Calculated properties

PET-OMat-S (machine-learned potential) run on PtN2 (Pa-3), Te substituting for Pt, 1 in 8 finished: substitution energy = 3.17 eV
SOGGA run on Co8Pt3 (C2/m) finished: net magnetic moment = 1.37 μB per atom
r²SCAN run on Y2Ir2O7 (Fd-3m), In substituting for Ir, 1 in 8 finished: density of states within about 0.4 eV of the Fermi level = 0.413 states/eV per atom
rVV10 run on MnCl2Br2 (P-1) finished: largest spin moment on one atom = 2.715 μB
r²SCAN run on Zr3FeAl3Si2 (P-62m), (10-10) face, slab thickness = 22.8 Å finished: surface energy = 1.57 J/m²
r²SCAN run on InAl5 (P4/mmm), Zn substituting for Al (site 1 of 3), 1/20 substitution (remark: doubtful: the k-mesh, or the interpolation on it, may be too coarse) finished: substitution energy = 0.16 eV
GGA-PBEsol run on Ir2Co (C2/m), (100) surface, 18.6 Å film finished: surface energy = 3.31 J/m²
MS-PBEl run on InAsS (P2_1/m), Ge substituting for In, 1/8 substitution (remark: doubtful: it includes the strain energy of another functional's geometry) finished: substitution energy = 1.05 eV
r²SCAN+SOC run on BaMgPtGe2 (I-4m2), (100) face, slab thickness = 6.6 Å finished: density of states within about 0.2 eV of the Fermi level = 0.548 states/eV per atom
WC run on Pd8AgZn2 (C2/m), neutral missing Pd atom (site 2 of 4), supercell of 33 atoms finished: density of states within about 0.4 eV of the Fermi level = 0.840 states/eV per atom
r²SCAN run on Ti3Mo3Ge2Si (P31m), neutral missing Ge atom, supercell of 27 atoms finished: largest shift of a host atom = 0.127 Å
r²SCAN run on MgLaPt (P4/nmm), Au substituting for Pt, 1 in 8 finished: lattice constant a = 4.272 Å, lattice constant c = 7.827 Å, mean distance from the doped site to its 9 nearest neighbours = 3.062 Å, change in volume per atom = 0.932 %
r²SCAN run on Co2AgCu (P3m1) finished: formation energy = 0.20 eV per atom
r²SCAN+D3(BJ)-ATM run on Ca2RuZn3 (R-3m), neutral interstitial H, supercell of 24 atoms finished: density of states within about 0.4 eV of the Fermi level = 0.454 states/eV per atom
r²SCAN run on Hf6CN (P-31c), Zr substituting for Hf, 1/24 substitution finished: substitution energy = 0.03 eV
HISS run on MgSc2SnO6, film, in (10-10) orientation,, roughly 9 angstroms thick, using the ordered phase's crystallographic axes, outermost scandium atoms replaced by gallium finished: calculated band gap = 2.97 eV